Calculated properties

compound & case & functional & remark & reaction energy (from the separated reactants to the adsorbed products) [eV] \\
\hline
amorphous HfO2 with 6.7 OH/nm² & reaction [C7H5O2]* + HfCl4 → Cl* + [C7H5O2]HfCl3* at a full inhibitor layer of benzoic acid (bound by PhCOOH + OH* → C7H5O2* + H2O; 5.0 per nm²), less one molecule per cell,, surface cell area 1.19 nm² & optB88-vdW//r2SCAN+rVV10 & not checked against measurements; in the adsorbed product the ligand only bridges to the surface; one patch of a glass that a learned potential made; other bonds change too & -0.41 \\